Calculated properties

Fr₂LiLaBr₆ in Fm-3m, cubic / HSE06 / calculated Eg^dir: 5.34 eV / bandgap calculated with spin–orbit coupling (SOC): 5.21 eV / calculated min. direct gap (incl. SOC): 5.21 eV